When SrAl2PbO6 (P4/mmm) is calculated with revTPSS, the electronic DOS in a window of about ±0.2 eV centered on the Fermi energy is 0.530 states/eV per atom.
When monoclinic Cd3MgO8Sn2 (#6) is calculated with SevenNet-l3i5 (machine-learned potential), the formation energy is -1.5 eV atom⁻¹.